First-principles data

| compound | space group | theory | remark | E_mix (ref. HfPd2Sn and HfNi2Sn, both Fm-3m) [meV/atom] |
|---|---|---|---|---|
| Hf4NiPd7Sn4 | P-43m | HSE06 | doubtful: the cell and its end members may not have kept one structure | 8.770 |
| HfNiPdSn | F-43m | PET-OMat-S (machine-learned potential) | - | 34.24 |